DFT results

hexagonal Ga<sub>2</sub>Cu<sub>3</sub>Sc [P6<sub>3</sub>/mmc] was studied in MACE-MPA-0 (machine-learned potential), where its lowest q = 0 optical phonon frequency ν<sub>opt</sub> (minus sign if imaginary) equals 38.96 cm-1.
Within PET-OMAD-S (machine-learned potential), rhombohedral Al<sub>4</sub>RhYGe<sub>2</sub> [R-3m] is found to have a lowest q = 0 optical phonon frequency ν<sub>opt</sub> (minus sign if imaginary) of 86.85 cm-1.
Within GGA-PBEsol, tetragonal Pd<sub>4</sub>RhFe<sub>4</sub> [I4/mmm] is found to have a lowest q = 0 optical phonon frequency ν<sub>opt</sub> (minus sign if imaginary) of -65.69 cm-1.
Sc5SiTe4 [I4/m] was studied in GGA-PBEsol, where its lowest q = 0 optical phonon frequency ν<sub>opt</sub> (minus sign if imaginary) equals 60.64 cm-1.
rhombohedral CoAuS<sub>2</sub> [R-3m] was studied in PET-OMat-S (machine-learned potential), where its lowest q = 0 optical phonon frequency ν<sub>opt</sub> (minus sign if imaginary) equals 92.36 cm-1.
Within GGA-PBEsol, tetragonal SnMgP [P4/nmm] is found to have a lowest q = 0 optical phonon frequency ν<sub>opt</sub> (minus sign if imaginary) of 40.62 cm-1.
rhombohedral Ni<sub>2</sub>PdSi<sub>4</sub> [R-3m] was studied in GGA-PBEsol, where its lowest q = 0 optical phonon frequency ν<sub>opt</sub> (minus sign if imaginary) equals 84.71 cm-1.
Within r²SCAN, rhombohedral PdCo<sub>4</sub> [R-3m] is found to have a lowest q = 0 optical phonon frequency ν<sub>opt</sub> (minus sign if imaginary) of 73.96 cm-1.
Within MACE-MPA-0+D3(BJ) (machine-learned potential), monoclinic AlInS<sub>3</sub> [C2/m] is found to have a lowest q = 0 optical phonon frequency ν<sub>opt</sub> (minus sign if imaginary) of 50.09 cm-1.
Within GGA-PBEsol, tetragonal NiHfGe<sub>2</sub> [P4/nmm] is found to have a lowest q = 0 optical phonon frequency ν<sub>opt</sub> (minus sign if imaginary) of 88.39 cm-1.
Within EAM (force field), rhombohedral Ni<sub>3</sub>Pd<sub>2</sub>Co<sub>2</sub> [R3m] is found to have a lowest q = 0 optical phonon frequency ν<sub>opt</sub> (minus sign if imaginary) of 49.65 cm-1.
La6AuAg2 [P-3m1] was studied in PET-OMAD-S (machine-learned potential), where its lowest q = 0 optical phonon frequency ν<sub>opt</sub> (minus sign if imaginary) equals 22.61 cm-1.
tetragonal In<sub>5</sub>AgMg<sub>4</sub> [P4/mmm] was studied in GGA-PBEsol, where its lowest q = 0 optical phonon frequency ν<sub>opt</sub> (minus sign if imaginary) equals 21.06 cm-1.
Within GGA-PBEsol, RbKAuAs [Ama2] is found to have a lowest q = 0 optical phonon frequency ν<sub>opt</sub> (minus sign if imaginary) of 43.33 cm-1.
K3NbO2S2 [Fmm2] was studied in GGA-PBEsol, where its lowest q = 0 optical phonon frequency ν<sub>opt</sub> (minus sign if imaginary) equals 58.99 cm-1.
tetragonal InCo<sub>2</sub>Ti<sub>2</sub> [P4/mbm] was studied in GGA-PBEsol, where its lowest q = 0 optical phonon frequency ν<sub>opt</sub> (minus sign if imaginary) equals 93.73 cm-1.
tetragonal PtFeTi<sub>2</sub>Sb<sub>2</sub> [I-42d] was studied in GGA-PBEsol, where its lowest q = 0 optical phonon frequency ν<sub>opt</sub> (minus sign if imaginary) equals 98.96 cm-1.
tetragonal MoLu<sub>2</sub>O<sub>6</sub> [I-42m] was studied in PET-MAD-S 1.6 (machine-learned potential), where its lowest q = 0 optical phonon frequency ν<sub>opt</sub> (minus sign if imaginary) equals 71.08 cm-1.
orthorhombic SnPb<sub>4</sub>Se<sub>2</sub>Te<sub>3</sub> [Imm2] was studied in GGA-PBEsol, where its lowest q = 0 optical phonon frequency ν<sub>opt</sub> (minus sign if imaginary) equals -64.82 cm-1.
Within EAM (force field), tetragonal AlCo<sub>2</sub>W [P4/mmm] is found to have a lowest q = 0 optical phonon frequency ν<sub>opt</sub> (minus sign if imaginary) of 158.8 cm-1.
Within GGA-PBEsol, monoclinic PdCsBr<sub>3</sub> [C2/m] is found to have a lowest q = 0 optical phonon frequency ν<sub>opt</sub> (minus sign if imaginary) of 22.77 cm-1.
Within MACE-MPA-0 (machine-learned potential), tetragonal Al<sub>5</sub>NiCoRu<sub>3</sub> [P4mm] is found to have a lowest q = 0 optical phonon frequency ν<sub>opt</sub> (minus sign if imaginary) of 77.32 cm-1.
monoclinic NiZr<sub>2</sub>Ge<sub>2</sub> [C2/m] was studied in GGA-PBEsol, where its lowest q = 0 optical phonon frequency ν<sub>opt</sub> (minus sign if imaginary) equals 98.50 cm-1.
monoclinic Ga<sub>2</sub>Mn<sub>2</sub>Sc<sub>2</sub>C [C2/m] was studied in GGA-PBEsol, where its lowest q = 0 optical phonon frequency ν<sub>opt</sub> (minus sign if imaginary) equals 129.1 cm-1.
triclinic CuBaO<sub>4</sub> [P-1] was studied in GGA-PBEsol, where its lowest q = 0 optical phonon frequency ν<sub>opt</sub> (minus sign if imaginary) equals 79.31 cm-1.
BaCaPb [P4/nmm] was studied in GGA-PBEsol, where its lowest q = 0 optical phonon frequency ν<sub>opt</sub> (minus sign if imaginary) equals 42.58 cm-1.
orthorhombic CoTa<sub>5</sub> [Cmmm] was studied in GGA-PBEsol, where its lowest q = 0 optical phonon frequency ν<sub>opt</sub> (minus sign if imaginary) equals 96.56 cm-1.
Within PET-OMat-S (machine-learned potential), hexagonal ZnPtSr [P-62m] is found to have a lowest q = 0 optical phonon frequency ν<sub>opt</sub> (minus sign if imaginary) of 37.40 cm-1.
Within GGA-PBEsol, Sc2Pd4ZnIn [R-3m] is found to have a lowest q = 0 optical phonon frequency ν<sub>opt</sub> (minus sign if imaginary) of 62.74 cm-1.
Within GGA-PBEsol, tetragonal Zn<sub>2</sub>CdSTe<sub>2</sub> [I-4m2] is found to have a lowest q = 0 optical phonon frequency ν<sub>opt</sub> (minus sign if imaginary) of 37.25 cm-1.
Within PET-OMAD-S (machine-learned potential), monoclinic Pd<sub>3</sub>Se<sub>4</sub> [C2/m] is found to have a lowest q = 0 optical phonon frequency ν<sub>opt</sub> (minus sign if imaginary) of 66.77 cm-1.
Within MACE-MPA-0 (machine-learned potential), monoclinic NiHf<sub>2</sub>Ge<sub>2</sub> [C2/m] is found to have a lowest q = 0 optical phonon frequency ν<sub>opt</sub> (minus sign if imaginary) of 68.99 cm-1.